Calculated properties

Calculations on ZnTe [F-43m] (-0.8% biaxial strain in the (001) plane) with PBEsol (remark: doubtful) yield a mean electronic relative permittivity of 9.090 and a long-wavelength refractive index (mean over directions) of 3.015. When unstrained ZnTe (F-43m) is measured, the electronic permittivity is 7.28 (300 K). When unstrained ZnTe (zincblende, F-43m) is measured, the refractive index is 3.06 (single crystal, at 589 nm, 298 K). With SevenNet-l3i5 (machine-learned potential), we obtain for Mn$_2$Na$_2$CS [P4mm] (remark: doubtful: it relaxed to a cell whose proportions differ from the given one's by over 8%) a lowest optical phonon at the zone centre (negative if imaginary) of 101.4 cm⁻¹. With PBE+U, we obtain for Na2MgFeF7 [Imma] a volume of 13 Å³ per atom. Calculations on Ni$_3$MgO$_4$ [R-3m] ((11-20) plane strained biaxially by +2.4%) with PBEsol yield a lattice constant a of 5.930 Å, a lattice constant c of 7.317 Å, a density of 6.046 g/cm³, a mean distance to the nearest neighbour of 2.072 Å, a shortest distance from Mg to its first shell of neighbours of 2.072 Å and a longest distance from Mg to its first shell of neighbours of 2.117 Å.